Computed values

ordered Al0.5In0.5P0.25As0.75 (Pm, monoclinic) / HSEsol (remark: doubtful: it includes the strain energy of another functional's geometry) / excess enthalpy over a mechanical mixture of Pm In4PAs3 and Pm Al4PAs3 6.767 meV per atom